P-doped Σ19 (116)[1-10] symmetric tilt grain boundary of bcc Mo, solute coverage of 1.63 nm⁻²
functional: RPBE
remark: the same calculation in r2SCAN missed its lab check
minimum segregation energy over all sites, relative to the most stable bulk Mo site (negative if bound): -2.32 eV